BiGd3I4O4 (No. 38) was studied in r2SCAN+rVV10, where its EFG Vzz (Bi) equals -10.9 ×10²¹ V/m², its Bi-site field-gradient asymmetry parameter equals 0.12, its modulus of the bismuth nuclear quadrupole coupling e²Qq/h equals 112 MHz and its maximum bismuth nuclear quadrupole resonance (NQR) frequency equals 18.6 MHz. AgF6LiZn (No. 102) was studied in DFT (r2SCAN), where its effective mass of holes in the a–b plane equals 9.2 m_0 and its hole eff. mass (c direction) equals 17 m_0. CdIn6Rb (No. 123) was studied in DFT (r2SCAN), where its occupation n_4p per Rb atom equals 6.0, its centroid of the occupied Rb 4p PDOS (EF = 0) equals -12.27 eV, its occupation n_4d per Cd atom equals 9.9, its centroid of the occupied Cd 4d PDOS (EF = 0) equals -9.40 eV, its occupation n_5s per In atom equals 1.2 and its centroid of the occupied In 5s PDOS (EF = 0) equals -5.40 eV. Within DFT (r2SCAN), Cu2O5Sr2 (No. 55) is found to have a reflectance (λ = 450 nm) of 48 %, a reflectance (λ = 550 nm) of 48 %, a reflectance (λ = 633 nm) of 42 % and a reflectance (λ = 650 nm) of 41 %. Within DFT (r2SCAN), BaIn2MgRu (No. 123) is found to have a plasma frequency of 2.99 eV, an rms Fermi velocity ⟨v_F²⟩^(1/2) of 4.81 ×10⁵ m/s and a ρ·λ of 29.9 ×10⁻¹⁶ Ω m². EuNi2O8V2 (No. 148) was studied in r2SCAN+U shifted to the HSE06 gap, where its ordinary index no at 589 nm (E ⊥ c) equals 2.44 and its nc(589 nm) equals 2.20. Within r2SCAN+rVV10, Br8InNaSn2 (No. 10) is found to have an In–Br nearest-neighbor distance of 2.67 Å, a Sn–Br nearest-neighbor distance of 2.84 Å and a Na–Br nearest-neighbor distance of 2.88 Å. Within r2SCAN+rVV10, Ag2BaS2Se2Si (No. 5) is found to have a Si–S nearest-neighbor distance of 2.13 Å, a Si–Se nearest-neighbor distance of 2.28 Å, an Ag–S nearest-neighbor distance of 2.50 Å and a Ba–S nearest-neighbor distance of 3.31 Å. Within DFT (r2SCAN), P4SSc5 (No. 87) is found to have a reflectance (λ = 450 nm) of 38 %, a reflectance (λ = 550 nm) of 38 %, a reflectance (λ = 633 nm) of 36 % and a reflectance (λ = 650 nm) of 36 %. Within DFT (r2SCAN), CrFe3P4 (No. 6) is found to have an EFG Vzz (Cr) of 4.32 ×10²¹ V/m², a Cr-site field-gradient asymmetry parameter of 0.43, a modulus of the chromium nuclear quadrupole coupling e²Qq/h of 15.7 MHz and a maximum chromium nuclear quadrupole resonance (NQR) frequency of 8.07 MHz. Bi2PtRh (No. 6) was studied in DFT (r2SCAN), where its hyperbolic spectral bandwidth Δ(ħω) equals 0.00 eV and its average interband contribution to Im(ε) in the 800–2500 nm range equals 49. CuGe3Pt4Y2 (No. 115) was studied in DFT (r2SCAN), where its Pt–Ge nearest-neighbor distance equals 2.38 Å, its Pt–Cu nearest-neighbor distance equals 2.49 Å and its Y–Pt nearest-neighbor distance equals 3.19 Å.